Computed values

| compound | symmetry | functional | DOS within ~0.4 eV of EF [states/eV per atom] | electron spin polarization in an energy window around EF [%] | Hill shear modulus [GPa] | Hill-averaged Young's modulus [GPa] | elastic constant C11 [GPa] | elastic constant C12 [GPa] |
|---|---|---|---|---|---|---|---|---|
| tetragonal Cu2 O4 Sc1 | I4_1/a, No. 88 | DFT (PBEsol) | 0.413 | 27.67 | 58.62 | 159.1 | 268.0 | 135.1 |